Simulation summary

## O vacancy with added 2 F near the interface of SiO2 on relaxed Si0.5Ge0.5(001), 0.0 Å into the a-SiO2 from interface 1
HSE06 results
remark: one site in one model; not checked against measurements
binding energy (positive if bound) relative to 2 separate atoms of interstitial F 8.8 Å into the Si0.5Ge0.5 (Fermi level at the VBM of Si0.5Ge0.5): 3.39 eV
binding energy (positive if bound) relative to 2 separate atoms of interstitial F 8.8 Å into the Si0.5Ge0.5 (Fermi level at mid-gap of Si0.5Ge0.5): 4.31 eV
binding energy (positive if bound) relative to 2 separate atoms of interstitial F 8.8 Å into the Si0.5Ge0.5 (Fermi level at the CBM of Si0.5Ge0.5): 3.47 eV